First-principles data

an adlayer of atomic Cl on Al/Cu-terminated θ-CuAl2(101), 1.41 nm² cell | rev-vdW-DF2 (remark: not checked against measurements) | mean formation energy per adsorbate (0.7 per nm², against Cl2(g)): -2.41 eV | mean formation energy per adsorbate (2.8 per nm², against Cl2(g)): -2.38 eV | mean formation energy per adsorbate (4.3 per nm², against Cl2(g)): -2.36 eV | mean formation energy per adsorbate (5.7 per nm², against Cl2(g)): -2.30 eV
Me-amd/Ni2Al3(10-11) (Al-terminated), 1.93 nm² cell, Me-amd: N,N'-dimethylacetamidinate | RPBE//rev-vdW-DF2 (remark: not checked against measurements; a forced packing, past saturation) | mean formation energy per adsorbate (4.1 per nm², against CH4(g), NH3(g) and H2(g)): 5.52 eV
BH overlayer on Ir(100), supercell area of 1.19 nm² | r2SCAN+rVV10//rev-vdW-DF2 (remark: at best metastable in rev-vdW-DF2) | mean formation energy per adsorbate (23.5 per nm², against BH3(g) and H2(g)): -1.69 eV
CN adlayer on Al-terminated D0_23 ZrAl3(110), supercell area of 1.47 nm² | r2SCAN+rVV10//rev-vdW-DF2 (remark: not checked against measurements) | mean formation energy per adsorbate (0.7 per nm², against CH4(g), NH3(g) and H2(g)): 2.24 eV | mean formation energy per adsorbate (2.7 per nm², against CH4(g), NH3(g) and H2(g)): 2.36 eV
an adlayer of HfCp on Si-terminated HfSi(210) (axes b < c < a), 2.14 nm² cell | optB88-vdW//rev-vdW-DF2 (remark: not checked against measurements; lies above a mixture of thinner and denser layers in rev-vdW-DF2) | mean formation energy per adsorbate (1.4 per nm², against Hf(s), CH4(g) and H2(g)): 4.27 eV | mean formation energy per adsorbate (1.9 per nm², against Hf(s), CH4(g) and H2(g)): 4.26 eV | mean formation energy per adsorbate (2.3 per nm², against Hf(s), CH4(g) and H2(g)): 4.30 eV | mean formation energy per adsorbate (2.8 per nm², against Hf(s), CH4(g) and H2(g)): 4.26 eV
atomic O adsorbed on the Al/Cu-terminated (001) surface of η2-CuAl (axis setting b < c < a), supercell area of 1.23 nm² | optB88-vdW//rev-vdW-DF2 (remark: not checked against measurements) | mean formation energy per adsorbate (0.8 per nm², against O2(g)): -3.90 eV
adlayer of RhCp on Rh(100), supercell area of 1.16 nm² | optB88-vdW//rev-vdW-DF2 (remark: not checked against measurements; at best metastable in rev-vdW-DF2; lies above a mixture of thinner and denser layers in rev-vdW-DF2) | mean formation energy per adsorbate (4.3 per nm², against Rh(s), CH4(g) and H2(g)): 5.13 eV
an adlayer of C2H5 on Al/Ru-terminated RuAl(110), 1.01 nm² cell | r2SCAN+rVV10//rev-vdW-DF2 (remark: not checked against measurements; a forced packing, past saturation; the slab's lower magnetic state isn't used) | mean formation energy per adsorbate (9.9 per nm², against CH4(g) and H2(g)): 2.00 eV
an adlayer of atomic Ni on Ni/Si-terminated NiSi(010) (axes b < a < c), 1.16 nm² cell | optB88-vdW//rev-vdW-DF2 (remark: not checked against measurements; the surface itself rearranges; may be far too high, as forms that rebuild the surface were set aside) | mean formation energy per adsorbate (17.3 per nm², against Ni(s)): -0.07 eV
an adlayer of CN on Al-terminated NiAl(100), 1.0 nm² cell | RPBE//rev-vdW-DF2 (remark: not checked against measurements; the surface itself rearranges; at best metastable in rev-vdW-DF2) | mean formation energy per adsorbate (10.0 per nm², against CH4(g), NH3(g) and H2(g)): 2.88 eV | mean formation energy per adsorbate (12.1 per nm², against CH4(g), NH3(g) and H2(g)): 3.26 eV